{"compound": "Co3Ni2Si5", "space_group": "P4/mmm", "system": "(110) surface, 5.9 Å film", "method": "r2SCAN", "surface energy [J/m²]": 0.79}
{"compound": "(110)-oriented Al4GaPt surface", "space_group": "#141", "system": "8.4-Å-thick slab", "method": "r2SCAN+SOC", "surface energy [J/m²]": 1.36}
{"compound": "(010)-oriented ZnZr2Si surface", "space_group": "#38", "system": "5.7-Å-thick slab", "method": "PBEsol", "surface energy [J/m²]": 2.31}
{"compound": "(11-20)-oriented tungsten diboride surface", "space_group": "#166", "system": "4.5-Å-thick slab", "method": "HSE06", "remark": "doubtful: it includes the strain energy of another functional's geometry", "surface energy [J/m²]": 3.13}
{"compound": "Sc2PdCu", "space_group": "P4/mmm", "system": "(110) surface, 4.6 Å film", "method": "r2SCAN+SOC", "surface energy [J/m²]": 1.30}
{"compound": "(110)-oriented Cu6Ag surface", "space_group": "#71", "system": "8.4-Å-thick slab", "method": "HSE06", "remark": "doubtful: it includes the strain energy of another functional's geometry", "surface energy [J/m²]": 1.14}
{"compound": "TiTaO4", "space_group": "P2/c", "system": "(001) surface, 7.5 Å film", "method": "optB88-vdW", "surface energy [J/m²]": 1.69}
{"compound": "(100)-oriented CaBaGe surface", "space_group": "#62", "system": "8.5-Å-thick slab", "method": "PBEsol", "surface energy [J/m²]": 0.87}
{"compound": "(110)-oriented AlCuCoIr surface", "space_group": "#216", "system": "8.2-Å-thick slab", "method": "vdW-DF", "remark": "doubtful: it includes the strain energy of another functional's geometry", "surface energy [J/m²]": 1.82}
{"compound": "(110)-oriented manganese aluminum surface", "space_group": "#221", "system": "10.3-Å-thick slab", "method": "optB86b-vdW", "remark": "doubtful: it includes the strain energy of another functional's geometry", "surface energy [J/m²]": 2.02}
{"compound": "(11-20)-oriented Mg2SrAs2 surface", "space_group": "#164", "system": "8.8-Å-thick slab", "method": "LDA", "remark": "doubtful: it includes the strain energy of another functional's geometry", "surface energy [J/m²]": 0.89}
{"compound": "(110)-oriented CaSr4Ba surface", "space_group": "#123", "system": "10.0-Å-thick slab", "method": "PBEsol", "remark": "doubtful: the cells may differ in a second way, such as a distortion that only some of them made, so their differences needn't come from the stated change", "surface energy [J/m²]": 0.41}